DFT results

* bare α-Al2O3(0001), surface Al atom (bonded to 3 O, and to N of the adsorbate; 0.5 Å above the adsorbate-free surface's top heavy atom) beside intact adsorbed SiH2(NHtBu)2, coverage 0.73 per nm²: r²SCAN+rVV10 (remark: partly dissociated, with a bond stretched by over 18%; a bond of the surface opens) smallest bond length d(Al–O) 1.71 angstrom, distance from Al to its farthest bonded O neighbor 1.85 angstrom, d(Al–N_ads) 1.88 angstrom